Computed values

When α-PdCl2 (Pnnm) is calculated with HSE06, the theoretical least direct gap is 2.84 eV and the theoretical band gap with spin-orbit coupling is 2.32 eV.
We ran HSE06 on orthorhombic Sr2GaAlSe5 (Cmc2_1) and found that its theoretical least direct gap is 2.27 eV and its theoretical band gap with spin-orbit coupling is 2.18 eV.
When tetragonal RaCuSF (P4/nmm) is calculated with HSE06, the theoretical least direct gap is 2.65 eV, the theoretical band gap with spin-orbit coupling is 2.63 eV and the theoretical least direct gap with spin-orbit coupling is 2.63 eV.
We ran HSE06 on C24H20Cl2CuN4O4 (P-1) and found that its theoretical least direct gap is 3.10 eV.
We ran HSE06 on C18H10Cl2N2O4 (P21/c) and found that its theoretical least direct gap is 1.79 eV and its theoretical band gap with spin-orbit coupling is 1.79 eV.
When tetragonal K2AsBr5 (I4mm) is calculated with r2SCAN+rVV10, the theoretical least direct gap is 3.00 eV.
We ran HSE06 on monoclinic MnGeS3 (P2_1/c) and found that its theoretical least direct gap is 3.07 eV.
When TlCe2CuS4 (Cmcm) is calculated with HSE06, the theoretical least direct gap is 2.11 eV.